According to PET-OMat-S (machine-learned potential), Cs₂Li₃NaRb₂S₄ in Fmm2 (remark: without LO-TO splitting) has a highest Γ-point phonon frequency of 337 1/cm. According to PET-OMat-S (machine-learned potential), GaMnTi in I4mm (constrained to the VMnGa lattice) (remark: without LO-TO splitting) has a highest Γ-point phonon frequency of 348 1/cm. According to HSE, GeINaO₆ in P312 (-2% isotropic strain within the (0001) plane) (remark: without LO-TO splitting) has a highest Γ-point phonon frequency of 757 1/cm. According to r2SCAN+D3(BJ), Hf₂PtS₆ in P3̄m1 (ε_[112̄0] = +2%, uniaxial) (remark: without LO-TO splitting) has a highest Γ-point phonon frequency of 337 1/cm.